Calculated properties

WMoS4 (P-3m1), electrons; HSE06 with spin–orbit coupling; Seebeck coefficient α for a doping density of 1e+18/cm³ at 900 K: -707 uV/K; Seebeck coefficient α for a doping density of 1e+19/cm³ at 900 K: -510 uV/K; Seebeck coefficient α for a doping density of 1e+20/cm³ at 900 K: -316 uV/K; Seebeck coefficient α for a doping density of 1e+21/cm³ at 900 K: -142 uV/K
BaAsS$_{3}$ (P2$_{1}$/c); r2SCAN+rVV10 (remark: without LO-TO splitting); maximum zone-center phonon frequency (no LO-TO splitting): 450 cm⁻¹
HgP2 (P63/mmc), electrons; r2SCAN with spin–orbit coupling (remark: The undoped crystal's own electrons and holes change the coefficient by 10 μV/K or more up to 10¹⁹ per cm³ at 600 K and up to 10¹⁹ at 900 K, and the second set's often at heavier doping and lower temperature too. Those values hang on the gap, and on giving electrons and holes the same relaxation time. r2SCAN usually makes a gap too narrow. HSE06 gives these bands a gap of 0.27 eV); Seebeck coefficient α for a doping density of 1e+18/cm³ at 900 K: -102 uV/K; Seebeck coefficient α for a doping density of 1e+19/cm³ at 900 K: -227 uV/K; Seebeck coefficient α for a doping density of 1e+20/cm³ at 900 K: -272 uV/K; Seebeck coefficient α for a doping density of 1e+21/cm³ at 900 K: -112 uV/K
K6MnS4 (P63mc); r2SCAN+rVV10; root-mean-square displacement of K along one axis at 298 K: 0.150 Å; root-mean-square displacement of Mn along one axis at 298 K: 0.114 Å; root-mean-square displacement of S along one axis at 298 K: 0.127 Å
ZnAl$_{2}$Te$_{2}$Se$_{2}$ (P1), at 300 kelvin; r2SCAN+rVV10; lattice thermal conductivity κ$_{L}$ in the a direction: 6.7 W/(m K); κ$_{L}$,b: 7.3 W/(m K); phonon thermal conductivity parallel to c: 8.3 W/(m K)
tantalum oxynitride (I4$_{1}$md), at 600 kelvin; r2SCAN meta-GGA; κ$_{L}$ ∥ a (within one 100 nm grain): 5.3 W/(m K); intragranular κ$_{lat}$ along the b axis (grain size 100 nm): 5.3 W/(m K); grain-interior phonon thermal conductivity parallel to c at 100 nm grain size: 1.8 W/(m K)
NiIrF6 (P-31c); r2SCAN+U; max. phonon frequency: 643 cm⁻¹; average phonon frequency ⟨ω⟩: 301 cm⁻¹; Debye temp. (from avg. phonon frequency): 578 K; maximum phonon gap: 27 cm⁻¹; E$_{ZPE}$: 56.1 meV atom⁻¹; c$_{V}$(298 K): 0.448 J g⁻¹ K⁻¹
Cu$_{4}$SnP$_{10}$ (R3m), electron carriers; r2SCAN with spin–orbit coupling (remark: The undoped crystal's own electrons and holes change the coefficient by 10 μV/K or more up to 10¹⁹ per cm³ at 900 K, and the second set's often at heavier doping and lower temperature too. Those values hang on the gap, and on giving electrons and holes the same relaxation time. r2SCAN usually makes a gap too narrow. HSE06 gives these bands a gap of 1.04 eV); maximum PF/τ at room temperature with a Seebeck coefficient of at least 100 μV/K in magnitude: 7.7 ×10¹⁰ W/(m K² s); maximum PF/τ at 600 K with a Seebeck coefficient of at least 100 μV/K in magnitude: 36 ×10¹⁰ W/(m K² s)
yttrium fluoride (P6$_{3}$/m), at 300 kelvin; r2SCAN meta-GGA; median mean free path (MFP) of heat-conducting phonons: 21 nm; median v$_{g}$ (heat carriers): 3.0 km/s; thermal-conductivity-weighted median phonon lifetime: 6.7 ps
SnHgCu$_{2}$Te$_{4}$ (I$\bar{4}$2m), holes; r2SCAN with spin–orbit coupling (remark: The undoped crystal's own electrons and holes change the coefficient by 10 μV/K or more up to 10²⁰ per cm³ at 300 K, up to 10²⁰ at 600 K and up to 10²⁰ at 900 K, and the second set's often at heavier doping and lower temperature too. Those values, of which some even have their sign reversed, hang on the overlap, and on giving electrons and holes the same relaxation time. r2SCAN can close a real gap. HSE06 gives these bands a gap of 0.19 eV); (S²σ/τ)_max at room temperature: 5.0 ×10¹⁰ W/(m K² s); (S²σ/τ)_max at T = 600 K: 19 ×10¹⁰ W/(m K² s); (S²σ/τ)_max at T = 900 K: 36 ×10¹⁰ W/(m K² s)
BaCaZnP$_{2}$ (Cmc2$_{1}$); r2SCAN and r2SCAN+rVV10; ω$_{LO}$,max: 323 cm⁻¹
dihafnium sulfide (P6$_{3}$/mmc); PBEsol with spin–orbit coupling; superconducting critical temperature T$_{c}$ at μ* = 0.10: 0.14 K; superconducting critical temperature T$_{c}$ at μ* = 0.16: 0.00 K